Computed values

| formula | space group | theory | energy below which phonons contribute half of the electrical resistivity at 77 K [meV] |
|---|---|---|---|
| Sc5Ni4Ga | P4/mmm | r²SCAN | 11 |
| Ni2CuAl | P4/mmm | r²SCAN | 16 |